Computed values

With r²SCAN, we obtain for the neutral barium vacancy (VBa) in BaTiH4 (space group R-3m, No. 166) (42-atom cell, from the pure elements) (remark: doubtful: the cells may differ in a second way, such as a distortion that only some of them made, so their differences needn't come from the stated change) a ΔEf of -3.2 eV.